Calculations on an In atom (bonded to 5 O; to 6 O without the defect; 2.29 Å from the defect) at an O vacancy (charge +2; the missing O was bonded to 3 In; nearest metals In at 1.9 Å, In at 2.3 Å, In at 2.3 Å, Ga at 3.0 Å and Ga at 3.5 Å) in amorphous phase of InGaZnO4 (3 K/ps quench) with HSE06 on r2SCAN geometries (remark: such values missed their lab check, which had only other elements; a learned potential made the glass) yield a quadrupole coupling C_Q of ¹¹⁵In of 216 MHz.